Computed values

## cubic FeMnNbHf [F4̄3m]
DFT-PBEsol results
enthalpy of formation: -0.21 eV atom⁻¹